DFT results

Calculations on Hf on La's site next to a vacancy of O in hexagonal La2O3 (space group P-3m1) (charge +1, on the O site with 6 La at 2.73 Å, atom: Hf with 5 O at 2.04 to 2.20 Å, part of the defect) with r2SCAN ΔSCF (remark: such values missed their lab check, which had only other elements; the frozen core may make Hf's shifts 10 to 20% too large) yield an initial-state part of the Hf 4f shift (relative to Hf on La's site at charge +1) of 0.00 eV.
With PBEsol ΔSCF on HSE06 geometries, we obtain for a Hf atom (bonded to 6 O at 2.08 to 2.19 Å; 2.2 Å from the defect's centre; 3.5 Å into the orthorhombic Hf0.5Zr0.5O2 from the interface) at an O vacancy (charge +1; spin moment 1 μB; 4.5 Å into the orthorhombic Hf0.5Zr0.5O2 from the interface) in a stack of o-phase Hf<sub>0.5</sub>Zr<sub>0.5</sub>O<sub>2</sub>(100) on an amorphous SiO<sub>2</sub> layer (remark: atoms' shifts narrowly missed their lab check; one small model of the interface; the alloy is an ordered stand-in; the frozen core made Hf's shifts 21% too large in test molecules) an initial-state part of the Hf 4f shift (relative to the mean line inside the orthorhombic Hf0.5Zr0.5O2 without the defect) of 0.37 eV.